Calculated properties

t-Hf0.5Zr0.5O2 (001) slab in vacuum (P42/nmc, 8 cation layers), Miller indices referred to a 3.6 × 3.6 × 5.2 Å cell, alternating Hf and Zr planes, 2 H2O adsorbed per 26 Å² cell on each surface by HSE06 on r2SCAN+rVV10 geometries (remark: not checked against measurements) -> parent-crystal ΔE vs. bulk monoclinic (P21/c) 124.3 meV per cation